First-principles data

Within r2SCAN, amorphous CoZr (atomic ratio Co:Zr = 83:17) (remark: a learned potential made the glass) is found to have a density of 8.39 g/cm³.
amorphous Si–Al–O–N (28.2 at.% Si, 7.1 at.% Al, 60.2 at.% O and 4.5 at.% N) was studied in a learned potential, where its density equals 2.340 g/cm³, its number density equals 70.147 atoms/nm³ and its mean coordination of the cations equals 4.015.
amorphous FeCoB (atomic ratio Fe:Co:B = 49:31:20) was studied in r2SCAN (remark: a learned potential made the glass), where its density equals 7.71 g/cm³.
amorphous GeTeSe (atomic ratio Ge:Te:Se = 39:7:54) was studied in r²SCAN+rVV10 (remark: a learned potential made the glass), where its density equals 4.49 g/cm³.